Simulation summary

Crystal & Symmetry & System & Functional & Formation energy per atom [eV atom⁻¹] \\
\hline
Zn3CoTe5 & Pmn21 & - & r²SCAN+rVV10 & -0.37 \\
Hf$_7$Ta$_{12}$Sn$_{17}$ & Fmmm & spin-restricted & r2SCAN meta-GGA & -0.18 \\